Computed values

With DFT (r2SCAN), we obtain for In$_3$RhSc$_3$Si$_2$ (P$\bar{6}$2m, no. 189) a formation energy of -0.65 eV per atom.
Calculations on InCu (Cmcm, no. 63) with DFT (r2SCAN) yield a formation energy of 0.02 eV per atom.